Calculated properties

| crystal | case | theory | remark | reaction energy from the separated reactants to the adsorbed products [eV] |
|---|---|---|---|---|
| non-crystalline HfO2 with an areal fluorine density of 6.7 atoms nm⁻² | reaction HfCl4 → HfCl4* (between the inhibitors) at a full inhibitor layer of aniline (bound by aniline → aniline*; 3.3 per nm²), less one molecule per cell,, surface cell area 1.19 nm² | rev-vdW-DF2//r2SCAN+rVV10 | not checked against measurements; one patch of a glass that a learned potential made; the slab has a lower form | -1.50 |
| clean TiN(100) surface | reaction Mo(CO)6 → Mo(CO)5* + CO* at a full inhibitor layer of (dimethylamino)dimethyl(octyl)silane (bound by SiMe2(nOct)(NMe2) → SiC12H28N* + ½ H2; 1.1 per nm²), surface cell area 1.78 nm² | optB88-vdW//r2SCAN+rVV10 | not checked against measurements; its electronic state is in doubt | -0.88 |